Calculated properties

1. GaAl$_6$As$_7$ (space group Cm, no. 8), neutral vacant As site (site 6 of 7), calculated in a cell of 42 atoms: DFT (PBEsol) (remark: doubtful: the moment doesn't fit the electron count, so bands are partly filled on this k-mesh) computed widest DOS gap near the Fermi level E$_F$ 0.512 eV, computed gap between the highest occupied and lowest unoccupied levels 0.000 eV